* MoPdZr4 [P4/mmm, no. 123]: PBEsol ρλ along the c-axis 12.86 10⁻¹⁶ Ω m²
* ordered K0.5Na0.5SnBr3 [R3, no. 146]: HSE06 calculated band-gap energy 3.12 eV
* ordered GeAs0.5P0.5 [I41md, no. 109]: r2SCAN volumetric mass density 5.462 g/cm³, mean nearest-neighbour (NN) spacing 2.430 Å, unit cell dimension a 5.123 Å, lattice parameter c 11.64 Å, avg. distance from P to its 5 NNs 2.560 Å, avg. distance from As to its 5 NNs 2.583 Å
* InN3Sc2 [Immm, no. 71], -0.8% (010) biaxial strain: PBEsol volume per atom 11.6 A^3/atom